With DFT (PBEsol), we obtain for Ga4Al2PAs5 (P3m1) a lattice constant a of 3.967 Å and a lattice constant c of 19.64 Å.
Calculations on a neutral Ti vacancy (Vac_Ti) in TiVO4 (Pc) (36-atom cell) with DFT (r2SCAN) yield a density of states within about 0.4 eV of the Fermi level of 0.137 states/eV per atom, a spin polarisation near the Fermi level of 85.04 %, a net spin moment of the cell of 2 μB and a largest spin moment on one atom of 0.687 μB.
With GFN1-xTB (tight binding), we obtain for wurtzite AlP (P63mc) a volume of 21.5 Å³ per atom.
Calculations on B on the C site (BC) (site 1 of 2) in ε-Fe2N-type W2C (1 in 9) with DFT (PBEsol) (remark: doubtful: it includes the strain energy of another functional's geometry) yield a substitution energy of 0.01 eV.